* In2O3 (bixbyite), (111) surface, no adsorbates, reaction In(acac)3* + 3 H* (on O) → In vacancy holding 3 H + In(acac)3(g) at a top In atom (originally bonded to 5 O), 1.78 nm² cell: rev-vdW-DF2//r2SCAN+rVV10 (remark: not checked against measurements; a state may be metastable; crowded by its periodic images) etch product desorption energy 2.59 eV